DFT results

V4Mo in R-3m, (0001) surface, 17.4 Å film
functional: PBEsol
WF: 3.88 eV